Relaxed structures from a DFT study of interstitial Na at the threading edge (a-type) dislocation in SiC (P63mc)

They can include metastable forms and reference structures, such as a clean host or a free molecule. Learned potentials proposed many of the starting structures, and made any amorphous part.

The defect in the dipole's cell (C240NaSi240, charge +1), relaxed in r2SCAN:
481
Lattice="13.9724 -16.1839 0.0157 16.7774 16.1839 -0.0009 0 0 10.0766" pbc="T T T"
Si 3.008 -3.267 0.005
Si 8.902 -3.326 0.01
Si 11.85 -3.196 0.011
Si 14.893 -3.145 0.014
Si 18.028 -3.056 0.018
Si 9.941 -0.521 0.01
Si 12.952 -0.444 0.013
Si 16.001 -0.383 0.031
Si 4.048 2.111 0.012
Si 7.651 2.099 0.025
Si 10.853 2.242 0.008
Si 13.937 2.308 0.01
Si 16.937 2.387 0.013
Si 9.012 4.909 0.004
Si 12.135 4.992 0.004
Si 15.19 5.046 0.005
Si 4.802 -0.771 0.077
Si 7.107 -0.798 0.111
Si 19.122 -0.264 0.076
C 5.956 -3.47 1.848
Na 21.134 0.884 1.754
C 22.656 2.608 1.782
C 19.69 2.678 1.788
C 14.838 -13.964 1.898
C 10.421 -11.251 1.884
C 13.491 -11.275 1.896
C 16.627 -11.312 1.908
C 9.002 -8.584 1.878
C 12.036 -8.604 1.891
C 15.115 -8.589 1.901
C 18.234 -8.567 1.908
C 21.335 -8.546 1.91
C 7.486 -6.001 1.874
C 10.504 -5.956 1.886
C 13.529 -5.904 1.897
C 16.617 -5.847 1.902
C 22.91 -5.793 1.896
C 19.762 -5.732 1.913
C 8.904 -3.356 1.885
C 3.02 -3.261 1.886
C 11.85 -3.22 1.9
C 14.883 -3.164 1.907
C 18.018 -3.057 1.918
C 24.622 -3.083 1.903
C 21.415 -3.014 1.877
C 7.284 -0.75 1.939
C 4.67 -0.681 1.926
C 1.832 -0.489 1.873
C 10.025 -0.539 1.888
C 12.961 -0.454 1.897
C 15.966 -0.393 1.912
C 26.536 -0.409 1.888
C 29.589 -0.44 1.893
C 23.424 -0.329 1.881
C 18.958 -0.167 1.934
C 4.106 2.098 1.896
C 7.511 2.061 1.906
C 10.787 2.216 1.899
C 13.905 2.298 1.895
C 25.451 2.307 1.874
C 28.499 2.253 1.888
C 16.907 2.404 1.887
C 5.821 4.815 1.895
C 8.982 4.884 1.904
C 12.113 4.969 1.897
C 15.17 5.035 1.89
C 18.16 5.128 1.877
C 24.197 5.053 1.869
C 21.185 5.173 1.866
C 10.477 7.66 1.893
C 13.568 7.695 1.889
C 16.611 7.725 1.883
C 19.65 7.708 1.875
C 22.728 7.665 1.872
C 21.2 10.224 1.872
C 18.175 10.337 1.881
C 12.06 10.381 1.887
C 15.139 10.38 1.885
C 16.817 13.036 1.885
C 13.767 13.064 1.885
Si 13.205 -14.856 2.524
Si 11.915 -12.157 2.522
Si 15.016 -12.182 2.523
Si 10.497 -9.487 2.521
Si 13.562 -9.493 2.525
Si 16.668 -9.494 2.527
Si 19.788 -9.515 2.527
Si 9.002 -6.85 2.521
Si 5.949 -6.806 2.519
Si 12.027 -6.835 2.525
Si 15.09 -6.788 2.527
Si 18.208 -6.719 2.529
Si 21.324 -6.696 2.532
Si 7.454 -4.288 2.515
Si 4.448 -4.244 2.514
Si 10.418 -4.206 2.524
Si 13.406 -4.118 2.529
Si 16.5 -4.04 2.534
Si 23.01 -4.012 2.536
Si 26.157 -4.019 2.532
Si 19.705 -3.868 2.546
Si 5.969 -1.772 2.511
Si 8.718 -1.612 2.524
Si 3.187 -1.502 2.533
Si 11.56 -1.434 2.526
Si 14.54 -1.373 2.531
Si 17.63 -1.257 2.542
Si 24.957 -1.305 2.526
Si 28.015 -1.345 2.527
Si 5.726 0.966 2.47
Si 9.293 1.182 2.509
Si 2.37 1.257 2.504
Si 12.452 1.321 2.522
Si 15.503 1.389 2.531
Si 26.909 1.364 2.522
Si 18.478 1.531 2.544
Si 23.864 1.465 2.538
Si 4.21 3.912 2.501
Si 7.423 3.893 2.503
Si 10.6 4.016 2.516
Si 13.694 4.086 2.523
Si 25.637 4.085 2.514
Si 16.716 4.166 2.524
Si 19.702 4.321 2.526
Si 22.643 4.265 2.519
Si 8.933 6.715 2.518
Si 12.045 6.768 2.52
Si 15.108 6.809 2.521
Si 24.236 6.784 2.516
Si 18.131 6.858 2.52
Si 21.184 6.876 2.517
Si 19.665 9.427 2.519
Si 10.497 9.468 2.517
Si 13.596 9.478 2.518
Si 16.643 9.476 2.52
Si 15.264 12.148 2.517
Si 18.268 12.084 2.52
Si 17.065 14.809 2.514
Si 22.082 -1.45 2.59
C 5.951 -1.861 4.327
C 13.26 -14.863 4.423
C 11.94 -12.168 4.417
C 15.035 -12.185 4.423
C 10.504 -9.5 4.412
C 13.571 -9.501 4.421
C 16.676 -9.495 4.429
C 19.792 -9.523 4.436
C 9.001 -6.868 4.404
C 12.025 -6.85 4.416
C 5.944 -6.823 4.399
C 15.086 -6.797 4.427
C 18.214 -6.718 4.435
C 21.329 -6.693 4.438
C 4.442 -4.275 4.386
C 7.453 -4.322 4.391
C 10.411 -4.236 4.406
C 13.38 -4.139 4.423
C 16.478 -4.058 4.436
C 22.999 -3.986 4.447
C 26.175 -4.027 4.431
C 19.731 -3.823 4.446
C 8.742 -1.692 4.403
C 3.232 -1.524 4.406
C 11.508 -1.464 4.419
C 14.459 -1.403 4.425
C 28.077 -1.361 4.42
C 17.469 -1.313 4.431
C 22.048 -1.314 4.393
C 25.026 -1.324 4.412
Si 20.755 -0.038 4.412
C 5.66 1.055 4.416
C 9.258 1.18 4.426
C 2.408 1.261 4.415
C 12.382 1.309 4.426
C 26.978 1.347 4.411
C 15.409 1.37 4.427
C 23.988 1.42 4.402
C 18.304 1.567 4.429
C 21.156 1.636 4.43
C 4.214 3.923 4.411
C 7.412 3.868 4.417
C 10.581 4.007 4.42
C 13.666 4.072 4.422
C 25.662 4.063 4.407
C 16.679 4.157 4.419
C 22.669 4.219 4.39
C 19.674 4.276 4.396
C 8.925 6.705 4.421
C 12.037 6.76 4.419
C 15.1 6.801 4.415
C 18.126 6.838 4.403
C 21.18 6.847 4.393
C 24.236 6.765 4.4
C 19.663 9.408 4.397
C 10.495 9.466 4.421
C 13.601 9.471 4.415
C 16.649 9.465 4.406
C 15.288 12.136 4.408
C 18.287 12.071 4.399
C 17.12 14.791 4.409
Si 14.879 -13.968 5.045
Si 10.441 -11.257 5.04
Si 13.51 -11.281 5.043
Si 16.636 -11.316 5.041
Si 9 -8.597 5.04
Si 12.039 -8.614 5.043
Si 15.115 -8.597 5.045
Si 18.235 -8.579 5.047
Si 21.332 -8.562 5.05
Si 7.479 -6.024 5.041
Si 10.495 -5.976 5.043
Si 13.514 -5.918 5.046
Si 19.757 -5.749 5.05
Si 5.951 -3.517 5.046
Si 8.891 -3.415 5.049
Si 3.048 -3.278 5.034
Si 11.813 -3.239 5.045
Si 14.834 -3.178 5.049
Si 4.787 -0.699 5.002
Si 26.635 -0.42 5.044
Si 23.625 -0.327 5.043
Si 7.498 2.016 5.041
Si 4.109 2.111 5.022
Si 10.749 2.208 5.043
Si 28.556 2.246 5.043
Si 25.534 2.299 5.038
Si 19.726 2.549 5.026
Si 22.61 2.476 5.005
Si 5.819 4.801 5.032
Si 8.97 4.859 5.031
Si 12.096 4.957 5.04
Si 15.147 5.028 5.045
Si 24.2 5.031 5.032
Si 18.152 5.103 5.039
Si 21.181 5.127 5.025
Si 10.477 7.645 5.036
Si 22.72 7.646 5.036
Si 13.569 7.685 5.039
Si 16.616 7.712 5.039
Si 19.651 7.689 5.036
Si 21.198 10.206 5.038
Si 18.189 10.326 5.035
Si 12.078 10.366 5.037
Si 15.157 10.368 5.037
Si 16.856 13.024 5.035
Si 13.813 13.053 5.033
Si 16.602 -5.86 5.05
Si 22.92 -5.802 5.056
Si 17.954 -3.058 5.06
Si 24.672 -3.102 5.051
Si 21.44 -3.025 5.08
Si 7.258 -1.015 5.099
Si 9.949 -0.559 5.067
Si 1.916 -0.5 5.056
Si 12.876 -0.471 5.055
Si 15.843 -0.408 5.057
Si 29.668 -0.449 5.051
Si 18.662 -0.139 5.117
Si 13.839 2.281 5.05
Si 16.798 2.4 5.062
C 14.864 -13.965 6.94
C 13.501 -11.27 6.932
C 16.626 -11.307 6.936
C 10.437 -11.245 6.926
C 9.005 -8.574 6.919
C 12.038 -8.596 6.929
C 15.114 -8.588 6.938
C 18.234 -8.578 6.946
C 21.334 -8.553 6.948
C 7.485 -5.992 6.914
C 10.494 -5.943 6.925
C 13.519 -5.899 6.936
C 16.612 -5.852 6.946
C 19.751 -5.745 6.947
C 5.952 -3.494 6.906
C 3.039 -3.276 6.903
C 8.867 -3.346 6.915
C 11.81 -3.217 6.929
C 14.853 -3.166 6.94
C 24.606 -3.069 6.942
C 5.128 -0.781 6.876
C 6.766 -0.804 6.891
C 2.035 -0.506 6.938
C 9.796 -0.545 6.944
C 12.852 -0.463 6.941
C 15.876 -0.408 6.946
C 26.603 -0.418 6.932
C 29.68 -0.449 6.938
C 23.551 -0.336 6.906
C 4.106 2.115 6.926
C 7.583 2.091 6.939
C 10.792 2.23 6.94
C 28.54 2.25 6.932
C 13.871 2.295 6.942
C 25.519 2.304 6.92
C 16.854 2.363 6.947
C 22.629 2.549 6.876
C 19.736 2.584 6.899
C 5.83 4.795 6.934
C 8.995 4.898 6.927
C 12.111 4.983 6.932
C 15.165 5.033 6.933
C 18.159 5.123 6.914
C 24.206 5.063 6.907
C 21.183 5.186 6.887
C 10.473 7.676 6.931
C 13.57 7.703 6.929
C 16.615 7.728 6.921
C 19.648 7.717 6.91
C 22.725 7.679 6.91
C 21.197 10.229 6.91
C 18.182 10.342 6.914
C 12.058 10.392 6.93
C 15.148 10.386 6.923
C 16.848 13.036 6.918
C 13.783 13.066 6.921
C 22.885 -5.748 6.953
C 17.989 -3.076 6.953
C 21.318 -2.876 6.959
C 18.844 -0.3 6.976
Si 4.578 -2.489 7.545
Si 22.308 0.852 7.514
Si 24.129 3.334 7.535
Si 21.191 3.492 7.52
Si 16.522 -13.109 7.569
Si 13.357 -13.046 7.566
Si 11.989 -10.366 7.562
Si 15.081 -10.39 7.565
Si 18.228 -10.434 7.568
Si 8.964 -10.307 7.558
Si 7.49 -7.705 7.559
Si 10.522 -7.698 7.562
Si 13.565 -7.689 7.565
Si 16.659 -7.674 7.568
Si 19.775 -7.62 7.568
Si 5.957 -5.177 7.562
Si 8.962 -5.09 7.567
Si 11.965 -5.001 7.564
Si 15.019 -4.965 7.567
Si 18.127 -4.891 7.568
Si 24.494 -4.875 7.565
Si 21.311 -4.794 7.569
Si 7.339 -2.541 7.57
Si 10.242 -2.326 7.566
Si 13.247 -2.253 7.567
Si 16.311 -2.193 7.575
Si 26.264 -2.192 7.562
Si 19.469 -2.055 7.577
Si 23.081 -2.091 7.556
Si 3.755 0.343 7.567
Si 8.083 0.338 7.588
Si 0.563 0.449 7.559
Si 11.223 0.453 7.574
Si 14.273 0.515 7.578
Si 25.167 0.547 7.559
Si 28.216 0.484 7.566
Si 17.256 0.598 7.614
Si 20.075 0.893 7.551
Si 5.839 2.925 7.571
Si 9.125 3.09 7.561
Si 12.277 3.191 7.567
Si 27.073 3.178 7.562
Si 15.316 3.258 7.577
Si 18.243 3.393 7.553
Si 7.388 5.767 7.556
Si 10.523 5.854 7.558
Si 13.616 5.916 7.562
Si 16.642 5.978 7.56
Si 19.658 6.002 7.554
Si 22.716 5.967 7.552
Si 21.189 8.519 7.556
Si 8.907 8.58 7.556
Si 12.025 8.59 7.557
Si 15.1 8.614 7.558
Si 18.143 8.599 7.556
Si 19.728 11.165 7.555
Si 13.638 11.285 7.553
Si 16.706 11.267 7.554
Si 18.424 13.906 7.554
Si 15.385 13.963 7.551
C 8.955 -10.3 9.439
C 7.494 -7.688 9.438
C 10.525 -7.688 9.45
C 5.961 -5.145 9.433
C 8.981 -5.071 9.449
C 4.52 -2.474 9.428
C 7.398 -2.498 9.436
C 3.563 0.372 9.434
C 8.282 0.379 9.444
C 20.391 0.896 9.441
C 22.037 0.866 9.422
C 27.03 3.186 9.449
C 24.108 3.345 9.403
C 18.281 3.406 9.417
C 21.2 3.555 9.375
C 16.655 5.986 9.445
C 19.661 6.023 9.432
C 22.722 5.987 9.429
C 21.194 8.532 9.437
C 15.096 8.624 9.45
C 18.137 8.609 9.442
C 19.713 11.172 9.444
C 13.617 11.296 9.45
C 16.686 11.278 9.448
C 18.371 13.918 9.445
C 15.332 13.972 9.446
C 14.432 -15.722 9.457
C 16.489 -13.1 9.472
C 13.314 -13.037 9.46
C 11.974 -10.358 9.455
C 15.069 -10.382 9.466
C 18.227 -10.433 9.475
C 13.568 -7.678 9.461
C 16.665 -7.666 9.469
C 19.776 -7.605 9.476
C 11.985 -4.983 9.459
C 15.041 -4.95 9.466
C 18.147 -4.877 9.473
C 24.478 -4.863 9.467
C 21.315 -4.788 9.47
C 10.297 -2.3 9.455
C 13.307 -2.235 9.464
C 16.382 -2.179 9.477
C 26.209 -2.185 9.463
C 19.572 -2.066 9.498
C 23.028 -2.089 9.461
C 11.338 0.478 9.455
C 14.38 0.533 9.466
C 28.124 0.491 9.457
C 17.424 0.617 9.486
C 25.029 0.552 9.453
C 5.842 2.887 9.468
C 9.16 3.109 9.469
C 12.323 3.208 9.464
C 15.367 3.274 9.461
C 7.39 5.773 9.463
C 10.536 5.868 9.462
C 13.631 5.928 9.456
C 8.908 8.591 9.458
C 12.021 8.602 9.455
Si 21.321 -2.933 10.048
Si 19.818 2.61 10.027
Si 22.566 2.577 10.015
Si 14.813 -13.959 10.085
Si 13.481 -11.262 10.083
Si 16.609 -11.303 10.087
Si 10.416 -11.232 10.077
Si 8.999 -8.562 10.077
Si 12.033 -8.586 10.081
Si 15.109 -8.58 10.084
Si 18.23 -8.576 10.086
Si 21.333 -8.55 10.088
Si 7.486 -5.968 10.079
Si 10.503 -5.933 10.082
Si 13.53 -5.884 10.084
Si 16.619 -5.841 10.084
Si 19.747 -5.751 10.086
Si 22.889 -5.756 10.072
Si 5.953 -3.43 10.064
Si 24.583 -3.06 10.073
Si 1.904 -0.493 10.067
Si 26.508 -0.402 10.074
Si 29.598 -0.438 10.083
Si 23.358 -0.295 10.05
Si 25.455 2.325 10.07
Si 28.487 2.26 10.079
Si 5.829 4.792 10.072
Si 18.183 5.133 10.078
Si 24.19 5.071 10.07
Si 21.187 5.212 10.071
Si 10.482 7.679 10.073
Si 13.576 7.711 10.076
Si 16.62 7.735 10.077
Si 19.651 7.735 10.076
Si 22.73 7.695 10.074
Si 18.173 10.348 10.076
Si 21.202 10.251 10.076
Si 12.053 10.399 10.07
Si 15.138 10.394 10.074
Si 16.813 13.048 10.075
Si 13.752 13.077 10.07

The defect in the dipole's cell (C240NaSi240, net moment 1 μB), relaxed in r2SCAN:
481
Lattice="13.9724 -16.1839 0.0157 16.7774 16.1839 -0.0009 0 0 10.0766" pbc="T T T"
Si 7.483 -5.981 0.007
Si 3.011 -3.273 0.006
Si 8.9 -3.334 0.009
Si 11.846 -3.199 0.009
Si 18.026 -3.041 0.01
Si 9.937 -0.523 0.008
Si 12.945 -0.442 0.008
Si 15.998 -0.377 0.016
Si 23.383 -0.29 0.015
Si 4.052 2.114 0.007
Si 7.642 2.102 0.021
Si 10.837 2.246 0.004
Si 22.563 2.528 0.032
Si 19.812 2.573 0.038
Si 24.184 5.045 0.01
Si 15.176 5.052 0.004
Si 18.181 5.12 0.015
Si 21.184 5.185 0.024
Si 16.618 7.73 0.005
Si 19.652 7.719 0.01
Si 22.726 7.675 0.008
Si 21.202 10.24 0.004
Si 18.174 10.341 0.003
Si 4.807 -0.773 0.076
Si 7.11 -0.804 0.112
Si 19.133 -0.249 0.107
C 14.854 -13.962 1.895
C 10.431 -11.252 1.887
C 13.5 -11.272 1.894
C 16.632 -11.305 1.904
C 8.994 -8.604 1.885
C 12.037 -8.606 1.891
C 15.118 -8.584 1.897
C 18.236 -8.554 1.901
C 21.332 -8.531 1.903
C 7.481 -6.017 1.878
C 10.5 -5.968 1.887
C 13.527 -5.905 1.894
C 16.616 -5.838 1.896
C 19.764 -5.707 1.9
C 22.901 -5.743 1.892
C 5.958 -3.476 1.85
C 8.904 -3.369 1.885
C 3.026 -3.268 1.887
C 11.845 -3.226 1.897
C 14.875 -3.164 1.9
C 24.635 -3.079 1.896
C 18.004 -3.042 1.907
C 21.39 -2.897 1.869
C 7.294 -0.761 1.937
C 4.679 -0.681 1.926
C 1.846 -0.492 1.872
C 10.022 -0.545 1.886
C 12.946 -0.453 1.892
C 15.935 -0.388 1.9
C 26.575 -0.412 1.886
C 29.613 -0.442 1.891
C 23.55 -0.307 1.868
C 18.868 -0.12 1.915
C 4.109 2.101 1.894
C 7.498 2.059 1.903
C 10.762 2.216 1.894
C 13.861 2.303 1.888
C 25.51 2.308 1.875
C 28.528 2.253 1.886
C 16.825 2.412 1.875
C 22.572 2.448 1.893
C 19.742 2.547 1.891
C 5.818 4.823 1.889
C 8.971 4.891 1.898
C 12.094 4.977 1.892
C 15.148 5.043 1.888
C 24.185 5.009 1.885
C 18.158 5.098 1.89
C 21.18 5.117 1.894
C 22.721 7.637 1.883
C 10.468 7.676 1.887
C 13.561 7.7 1.887
C 16.613 7.714 1.887
C 19.653 7.683 1.886
C 21.201 10.209 1.877
C 18.181 10.326 1.885
C 12.061 10.385 1.882
C 15.143 10.374 1.884
C 16.826 13.03 1.885
C 13.778 13.061 1.883
Si 13.223 -14.858 2.521
Si 11.925 -12.16 2.521
Si 15.023 -12.18 2.52
Si 10.499 -9.495 2.524
Si 13.567 -9.492 2.523
Si 16.673 -9.486 2.522
Si 19.789 -9.5 2.52
Si 8.997 -6.868 2.524
Si 5.946 -6.83 2.525
Si 12.028 -6.84 2.524
Si 15.094 -6.782 2.522
Si 18.217 -6.698 2.519
Si 21.33 -6.665 2.519
Si 4.451 -4.256 2.516
Si 7.452 -4.301 2.517
Si 10.416 -4.218 2.522
Si 13.404 -4.12 2.524
Si 16.502 -4.03 2.524
Si 26.152 -4.012 2.525
Si 22.975 -3.905 2.523
Si 19.728 -3.813 2.52
Si 5.976 -1.776 2.511
Si 8.722 -1.625 2.521
Si 3.196 -1.506 2.533
Si 11.554 -1.44 2.521
Si 14.527 -1.374 2.516
Si 24.967 -1.306 2.518
Si 28.034 -1.346 2.522
Si 17.614 -1.249 2.515
Si 5.713 0.977 2.47
Si 9.272 1.176 2.505
Si 2.378 1.257 2.502
Si 12.42 1.322 2.515
Si 15.449 1.396 2.515
Si 26.942 1.357 2.519
Si 18.363 1.55 2.497
Si 23.956 1.45 2.513
Si 4.211 3.919 2.498
Si 7.416 3.899 2.498
Si 10.584 4.022 2.51
Si 13.672 4.094 2.517
Si 25.652 4.07 2.519
Si 16.687 4.169 2.519
Si 22.646 4.185 2.54
Si 19.684 4.258 2.543
Si 8.926 6.729 2.511
Si 24.228 6.746 2.526
Si 12.032 6.78 2.515
Si 15.097 6.813 2.521
Si 18.13 6.834 2.527
Si 21.181 6.831 2.532
Si 19.668 9.407 2.524
Si 10.481 9.498 2.508
Si 13.59 9.483 2.515
Si 16.644 9.468 2.521
Si 15.267 12.145 2.515
Si 18.274 12.075 2.521
Si 17.078 14.805 2.513
Si 21.91 -1.103 2.561
Si 21.105 1.537 2.625
C 5.957 -1.866 4.328
C 22.21 -1.416 4.266
C 13.271 -14.863 4.421
C 11.947 -12.167 4.417
C 15.04 -12.183 4.42
C 10.507 -9.504 4.415
C 13.575 -9.498 4.419
C 16.678 -9.489 4.424
C 19.79 -9.517 4.429
C 9 -6.879 4.407
C 12.027 -6.852 4.415
C 5.944 -6.839 4.405
C 15.09 -6.789 4.423
C 18.217 -6.708 4.427
C 21.329 -6.689 4.428
C 4.446 -4.284 4.388
C 7.454 -4.332 4.393
C 10.413 -4.244 4.406
C 13.384 -4.135 4.419
C 16.488 -4.039 4.429
C 23.024 -4.017 4.431
C 26.184 -4.026 4.426
C 19.743 -3.82 4.425
C 8.748 -1.704 4.401
C 3.24 -1.529 4.406
C 11.511 -1.468 4.415
C 14.468 -1.402 4.413
C 28.1 -1.36 4.417
C 17.523 -1.298 4.41
C 25.074 -1.321 4.409
C 5.657 1.058 4.415
C 9.246 1.175 4.422
C 2.415 1.26 4.413
C 12.364 1.311 4.421
C 26.99 1.349 4.414
C 15.383 1.386 4.423
C 23.992 1.42 4.401
C 18.262 1.624 4.405
C 21.095 1.607 4.435
C 4.214 3.927 4.408
C 7.406 3.87 4.412
C 10.57 4.009 4.415
C 13.651 4.079 4.418
C 25.668 4.058 4.413
C 16.657 4.177 4.417
C 22.664 4.188 4.417
C 19.654 4.271 4.42
C 8.921 6.71 4.414
C 24.234 6.746 4.411
C 12.032 6.763 4.415
C 15.091 6.808 4.414
C 18.12 6.836 4.411
C 21.178 6.827 4.409
C 19.666 9.397 4.402
C 10.5 9.462 4.414
C 13.601 9.474 4.412
C 16.65 9.463 4.408
C 15.296 12.134 4.407
C 18.293 12.064 4.4
C 17.134 14.788 4.408
Si 14.883 -13.969 5.043
Si 10.442 -11.264 5.043
Si 13.513 -11.281 5.04
Si 16.637 -11.311 5.036
Si 8.997 -8.612 5.045
Si 12.04 -8.617 5.043
Si 15.118 -8.592 5.041
Si 18.236 -8.567 5.04
Si 21.33 -8.549 5.041
Si 7.478 -6.036 5.044
Si 10.495 -5.986 5.044
Si 13.517 -5.917 5.043
Si 16.609 -5.848 5.042
Si 22.927 -5.803 5.041
Si 19.764 -5.729 5.032
Si 5.954 -3.524 5.047
Si 8.893 -3.426 5.049
Si 3.052 -3.284 5.035
Si 11.815 -3.244 5.043
Si 14.842 -3.176 5.043
Si 17.992 -3.057 5.045
Si 24.674 -3.089 5.031
Si 21.505 -2.998 4.995
Si 4.793 -0.7 5.001
Si 12.873 -0.466 5.049
Si 29.678 -0.453 5.048
Si 23.617 -0.358 4.979
Si 26.65 -0.422 5.037
Si 7.486 2.016 5.037
Si 4.108 2.113 5.019
Si 10.733 2.21 5.039
Si 28.56 2.243 5.041
Si 13.814 2.292 5.047
Si 25.528 2.289 5.04
Si 22.579 2.423 5.035
Si 5.816 4.809 5.027
Si 8.961 4.867 5.025
Si 12.083 4.964 5.035
Si 15.129 5.042 5.044
Si 24.195 5.006 5.046
Si 21.177 5.102 5.044
Si 22.719 7.627 5.045
Si 10.474 7.652 5.029
Si 13.562 7.693 5.036
Si 16.611 7.712 5.042
Si 19.651 7.676 5.044
Si 21.199 10.195 5.042
Si 18.191 10.319 5.038
Si 12.078 10.374 5.03
Si 15.158 10.369 5.035
Si 16.861 13.021 5.034
Si 13.817 13.055 5.027
Si 7.267 -1.027 5.099
Si 9.948 -0.562 5.064
Si 1.923 -0.503 5.055
Si 15.823 -0.376 5.055
Si 18.551 -0.01 5.099
Si 16.759 2.437 5.063
Si 19.721 2.539 5.054
Si 18.142 5.104 5.051
Na 21.042 -0.445 5.756
C 14.87 -13.964 6.937
C 13.506 -11.268 6.93
C 16.629 -11.302 6.932
C 10.44 -11.247 6.928
C 9.004 -8.582 6.925
C 12.04 -8.596 6.929
C 15.116 -8.582 6.934
C 18.234 -8.568 6.939
C 21.331 -8.542 6.94
C 7.484 -6.002 6.918
C 10.493 -5.949 6.925
C 13.52 -5.896 6.932
C 16.612 -5.842 6.939
C 19.752 -5.729 6.934
C 22.886 -5.738 6.942
C 5.953 -3.5 6.908
C 8.868 -3.353 6.915
C 3.043 -3.281 6.904
C 11.81 -3.219 6.926
C 14.852 -3.16 6.933
C 17.989 -3.062 6.941
C 24.613 -3.061 6.931
C 21.327 -2.851 6.92
C 5.132 -0.784 6.875
C 6.769 -0.808 6.889
C 2.042 -0.507 6.936
C 9.795 -0.548 6.941
C 12.852 -0.461 6.934
C 15.881 -0.398 6.935
C 26.613 -0.415 6.927
C 29.69 -0.448 6.936
C 18.91 -0.267 6.907
C 23.534 -0.322 6.89
C 4.109 2.118 6.923
C 7.577 2.092 6.935
C 10.781 2.233 6.935
C 13.857 2.302 6.937
C 25.519 2.307 6.926
C 28.547 2.251 6.93
C 16.842 2.387 6.945
C 19.724 2.598 6.93
C 22.623 2.551 6.91
C 5.827 4.802 6.928
C 8.988 4.904 6.921
C 12.1 4.989 6.928
C 15.153 5.043 6.931
C 18.149 5.126 6.929
C 24.206 5.052 6.925
C 21.179 5.174 6.913
C 10.468 7.684 6.926
C 13.564 7.709 6.927
C 16.611 7.729 6.925
C 19.646 7.709 6.919
C 22.724 7.667 6.92
C 21.198 10.22 6.915
C 18.184 10.337 6.917
C 12.058 10.398 6.924
C 15.149 10.386 6.923
C 16.853 13.033 6.917
C 13.789 13.068 6.917
Si 4.58 -2.493 7.546
Si 25.168 0.544 7.55
Si 7.384 5.78 7.549
Si 15.389 13.963 7.549
Si 16.524 -13.106 7.566
Si 13.36 -13.046 7.563
Si 11.99 -10.368 7.563
Si 15.083 -10.386 7.561
Si 18.228 -10.424 7.562
Si 8.963 -10.317 7.567
Si 7.488 -7.716 7.566
Si 10.52 -7.706 7.564
Si 13.565 -7.688 7.562
Si 16.66 -7.665 7.562
Si 19.777 -7.603 7.559
Si 22.876 -7.586 7.567
Si 5.957 -5.184 7.565
Si 8.961 -5.098 7.568
Si 11.964 -5.004 7.563
Si 15.02 -4.961 7.562
Si 18.131 -4.882 7.561
Si 24.494 -4.862 7.558
Si 21.317 -4.767 7.552
Si 7.34 -2.547 7.57
Si 10.24 -2.33 7.564
Si 13.246 -2.252 7.563
Si 16.312 -2.189 7.566
Si 26.268 -2.187 7.558
Si 19.473 -2.067 7.577
Si 23.1 -2.076 7.56
Si 3.759 0.343 7.565
Si 8.081 0.339 7.586
Si 0.568 0.449 7.556
Si 11.217 0.457 7.57
Si 14.265 0.526 7.575
Si 28.22 0.484 7.564
Si 17.246 0.63 7.593
Si 22.342 0.883 7.606
Si 5.836 2.931 7.566
Si 9.114 3.096 7.557
Si 12.262 3.199 7.563
Si 27.076 3.174 7.561
Si 15.296 3.273 7.575
Si 24.126 3.324 7.567
Si 18.237 3.405 7.583
Si 21.191 3.487 7.571
Si 10.514 5.865 7.553
Si 13.604 5.925 7.56
Si 16.634 5.981 7.568
Si 19.656 5.996 7.57
Si 22.714 5.954 7.569
Si 21.189 8.509 7.564
Si 12.019 8.601 7.553
Si 15.096 8.617 7.558
Si 18.142 8.594 7.561
Si 19.73 11.159 7.558
Si 13.638 11.289 7.55
Si 16.707 11.265 7.555
Si 18.428 13.903 7.554
Si 20.065 0.954 7.65
C 8.95 -10.314 9.449
C 7.49 -7.701 9.445
C 5.961 -5.153 9.436
C 4.523 -2.478 9.429
C 7.399 -2.504 9.435
C 3.571 0.372 9.433
C 8.279 0.379 9.441
C 25.049 0.554 9.44
C 27.041 3.186 9.447
C 24.091 3.317 9.443
C 18.289 3.39 9.45
C 21.197 3.519 9.44
C 19.661 6.008 9.449
C 22.717 5.968 9.446
C 21.194 8.52 9.445
C 18.139 8.6 9.449
C 19.716 11.165 9.447
C 13.62 11.296 9.447
C 16.69 11.274 9.449
C 18.378 13.915 9.445
C 15.341 13.971 9.445
C 14.444 -15.721 9.455
C 16.496 -13.096 9.469
C 13.325 -13.035 9.458
C 11.977 -10.359 9.455
C 15.073 -10.377 9.463
C 18.228 -10.423 9.469
C 10.521 -7.697 9.453
C 13.567 -7.677 9.459
C 16.664 -7.657 9.463
C 19.775 -7.59 9.466
C 22.876 -7.578 9.468
C 8.978 -5.08 9.45
C 11.98 -4.987 9.458
C 15.038 -4.945 9.46
C 18.144 -4.864 9.464
C 24.481 -4.854 9.459
C 21.315 -4.763 9.456
C 10.293 -2.304 9.454
C 13.3 -2.234 9.459
C 16.372 -2.173 9.466
C 26.219 -2.182 9.458
C 23.039 -2.079 9.46
C 19.562 -2.046 9.487
C 11.331 0.479 9.45
C 14.37 0.539 9.459
C 28.14 0.493 9.454
C 17.421 0.622 9.457
C 22.04 0.849 9.472
C 20.403 0.887 9.493
C 5.841 2.892 9.464
C 9.149 3.114 9.464
C 12.305 3.214 9.458
C 15.346 3.283 9.453
C 7.386 5.784 9.456
C 10.525 5.877 9.457
C 13.619 5.934 9.453
C 16.651 5.98 9.452
C 12.017 8.608 9.451
C 15.095 8.621 9.451
Si 14.821 -13.958 10.082
Si 13.485 -11.262 10.081
Si 16.613 -11.297 10.083
Si 10.42 -11.239 10.081
Si 8.995 -8.578 10.084
Si 12.034 -8.59 10.081
Si 15.112 -8.575 10.08
Si 18.234 -8.562 10.079
Si 21.332 -8.533 10.081
Si 10.501 -5.942 10.083
Si 13.529 -5.884 10.08
Si 16.621 -5.831 10.078
Si 19.755 -5.729 10.077
Si 22.886 -5.729 10.072
Si 5.953 -3.437 10.065
Si 14.889 -3.142 10.083
Si 24.586 -3.05 10.078
Si 21.326 -2.899 10.063
Si 1.911 -0.495 10.066
Si 26.519 -0.401 10.077
Si 29.608 -0.438 10.082
Si 13.917 2.316 10.081
Si 25.471 2.315 10.074
Si 28.498 2.258 10.078
Si 16.912 2.392 10.081
Si 5.828 4.803 10.067
Si 9.003 4.919 10.075
Si 12.121 5.001 10.077
Si 10.474 7.694 10.069
Si 13.568 7.717 10.074
Si 12.049 10.408 10.066
Si 15.138 10.393 10.074
Si 16.817 13.045 10.075
Si 13.755 13.079 10.069
